crystal	system	functional	remark	segregation energy relative to a substitutional site in bulk W (negative = favorable segregation) [eV]
bcc W symmetric tilt Σ9 (114)/[1$\bar{1}$0] GB with Al solute	substituting for W 1.3 Å from the boundary plane, one solute atom per 0.85 nm²	r²SCAN	this method missed its lab check	-0.11